Formula & Space group & Theory & Remark & Magnetic moment per atom [μ_B/atom] \\
\hline
Ce2PSe & I4_1/amd & r²SCAN & the magnetic order is undecided & 0.55 \\
Cu5Sn2Te7 & C2 & r²SCAN & - & 0.00 \\
Y2ZrN2 & Immm & r²SCAN & - & 0.00 \\
NaLuMgMoO6 & P21 & r²SCAN & - & 0.00 \\
MgMn2(PO4)2 & P-1 & r2SCAN+U & - & 0.00 \\
hexagonal magnesium diboride & - & PBEsol & - & 0.00 \\
GdFe2Si2 & I4/mmm & r²SCAN & - & 2.42 \\
ScGaO3 & C2/m & r²SCAN & - & 0.00 \\
rubidium tetraselenotungstate & Pnma & r2SCAN+rVV10 & - & 0.00 \\
Sc3NS3 & Pnma & HSE06 & - & 0.00 \\
Y4Hf3O12 & P-1 & r²SCAN & - & 0.00 \\
Ni2TiAl & Fm-3m & r²SCAN & - & 0.00 \\
sodium zinc antimonide & P4/nmm & r²SCAN & - & 0.00 \\
SbTe2Se6 & C2/m & r2SCAN+rVV10 & - & 0.00 \\
GdTl3 & Pm-3m & r²SCAN & - & 0.00 \\
AgAlCr4Se8 & F-43m & r²SCAN & - & 0.86 \\